## CaMgWMoO8 (space group I-4)
r2SCAN meta-GGA results
remark: doubtful: it includes the strain energy of another functional's geometry
energy of mixing from Ca2WMoO8 and Mg2WMoO8 in the C2 structure: 41.05 meV/atom